Calculated properties

Q: What does r2SCAN+rVV10 give for a neutral Sb atom on N's site in H-covered GaN(0001)-(2×2) surface with N adatoms (1.05 nm² cell)?
A: The q(Sb) from Bader partitioning, layer 6 is -0.70 e.